[rev-vdW-DF2] adsorbed AlHCl on Al-terminated Al3Ta(110): shortest bond from adsorbate Al to surface Al = 2.62 angstrom, nearest-neighbour Al_ads–Ta_surf distance = 2.64 angstrom, nearest-neighbour H_ads–Al_surf distance = 1.78 angstrom, length of the Al–Cl bond in the adsorbed state = 2.13 angstrom, length of the Al–H bond in the adsorbed state = 1.77 angstrom
[rev-vdW-DF2] Al(CH3)Cp adsorbed on Al-terminated θ-CuAl2(001) (remark: a bond is so stretched that an adsorbate may be little more than its pieces): shortest bond from adsorbate Al to surface Al = 2.59 angstrom, nearest-neighbour C_ads–Al_surf distance = 2.02 angstrom, length of the Al–C bond in the adsorbed state = 1.98 angstrom, max. C-C bond length (adsorbate) = 1.56 angstrom
[rev-vdW-DF2] Al(acac)Cl adsorbed on Al-terminated RuAl(100), acac: acetylacetonate: shortest bond from adsorbate Al to surface Al = 2.58 angstrom, nearest-neighbour Al_ads–Ru_surf distance = 2.62 angstrom, nearest-neighbour O_ads–Al_surf distance = 1.86 angstrom, nearest-neighbour C_ads–Al_surf distance = 2.20 angstrom, max. C-C bond length (adsorbate) = 1.52 angstrom, length of the longest Al-O bond within the adsorbed species = 1.86 angstrom
[rev-vdW-DF2] AlBrCl2 on Al/Sc-terminated Al3Sc(111): shortest bond from adsorbate Al to surface Al = 2.62 angstrom, nearest-neighbour Al_ads–Sc_surf distance = 3.11 angstrom, nearest-neighbour Br_ads–Sc_surf distance = 2.90 angstrom, nearest-neighbour Br_ads–Al_surf distance = 3.00 angstrom, nearest-neighbour Cl_ads–Sc_surf distance = 2.65 angstrom, length of the Al–Br bond in the adsorbed state = 2.56 angstrom
[rev-vdW-DF2] Al(CH3)2Br adsorbed on the Al-terminated (110) surface of γ-TiAl: shortest bond from adsorbate Al to surface Al = 2.65 angstrom, nearest-neighbour Al_ads–Ti_surf distance = 2.77 angstrom, nearest-neighbour Br_ads–Al_surf distance = 2.52 angstrom, nearest-neighbour C_ads–Al_surf distance = 2.12 angstrom, length of the Al–Br bond in the adsorbed state = 2.62 angstrom, length of the longest Al-C bond within the adsorbed species = 2.34 angstrom